Compound  System  Functional  Remark  Result
the gas-phase insertion AlCl3 + GeH2 → Al(GeH2Cl)Cl2  -  CCSD(T)//ωB97X-D3(BJ)  the same calculation in ωB97M-V missed its lab check on activation energies; its basis overbinds saddles with such heavy atoms, so the barrier is probably too low  transition-state enthalpy at 298 K (relative to the separated reactants, singlet path, step 2 of 2) -101.8 kJ/mol
reaction of Pt(CH3O)F5 with CH3OH to form Pt(CH3O)2F4 and HF in the gas phase  -  PW6B95-D3(BJ)//ωB97X-D3(BJ)  the same calculation in ωB97M-V missed its lab check on activation energies; a species has a lower, rearranged form; one step's saddle wasn't found in DFT; strong spin-orbit coupling is left out  transition-state enthalpy at 298 K (relative to the separated reactants, triplet path, step 2 of 2) -1.1 kJ/mol
gas-phase ligand-exchange reaction WO2(C2H5)Cl + Zn(C2H5)2 → WO2(C2H5)2 + Zn(C2H5)Cl  -  r²SCAN-D4//ωB97X-D3(BJ)  not checked against measurements; DFT didn't confirm the whole path; the saddle lies below the separated products; part of the path wasn't followed, so the barrier may be higher  transition-state enthalpy at 298 K (relative to the separated reactants, singlet path) -44.9 kJ/mol
gas-phase ligand-exchange reaction MoH(O)2Cl + AlH3 → MoH2(O)2 + AlH2Cl  -  r²SCAN-D4//ωB97X-D3(BJ)  not checked against measurements; one step's saddle wasn't found in DFT  transition-state enthalpy at 298 K (relative to the separated reactants, singlet path, step 1 of 2) -93.7 kJ/mol
gas-phase reaction Ti(N(CH3)2)4 + SiH3NHSiH3 → Ti(N(SiH3)2)(N(CH3)2)3 + HN(CH3)2  second reactant: a molecular model of an imide bridge; surface modeled: silicon nitride  PW6B95-D3(BJ)//ωB97X-D3(BJ)  not checked against measurements; one step's saddle wasn't found in DFT  transition-state enthalpy at 298 K (relative to the separated reactants, singlet path, step 2 of 2) 28.1 kJ/mol
gas-phase reaction RuCp2 + Si(OCH3)(OSiH3)3 → Ru(CH3O)Cp + Si(OSiH3)3(cyclo[CHCHCHCHCH])  second reactant: a molecular model of a methoxy group; surface modeled: silica  r²SCAN-D4//ωB97X-D3(BJ)  not checked against measurements; another of the model's groups binds in the highest saddle, which may lie too low; a lower saddle may exist  transition-state enthalpy at 298 K (relative to the separated reactants, singlet path, step 2 of 2) 282.9 kJ/mol